Simulation summary

ωB97M(2) with measured sublimation enthalpies predicts that the reaction Rh(acac)3(g) + 3/2 BH3(g) → Rh(s) + 3/2 BH2OC(CH3)(CHC(CH3)(O))(g) + 3/2 Hacac(g) (Hacac: acetylacetone (enol), acac: acetylacetonate) (remark: the same calculation in ωB97M-V missed its lab check) has a reaction enthalpy at 298 K of -3.24 eV.